{"compound": "β-ZrF4(100) with one added ZrF4 unit", "system": "reaction Zr* + 4 F* + SiI4(g) → ZrF3I(g) + SiFI3(g) at the added Zr atom (originally bonded to 6 F), 1.54 nm^2 surface supercell", "method": "r2SCAN+rVV10", "remark": "this method missed its lab check on which materials etch", "overall reaction energy per atom removed [eV]": 1.77}
{"compound": "inward diffusion of O at the stepped Ir(211) surface", "system": "the most weakly bound atom of an adsorbed layer of 5.5 O atoms/nm² (4 per cell), with the others left on the surface, from its most stable site on the surface to that up to 2.15 Å deep", "method": "rev-vdW-DF2", "remark": "not checked against measurements; the highest saddle may be that of a move along the surface; rough, as the saddle is mainly a motion of other atoms; the saddle leads to a state with a displaced host atom", "zero-point correction to the barrier [eV]": -0.02, "rate prefactor (300 °C) [s⁻¹]": 4e+12}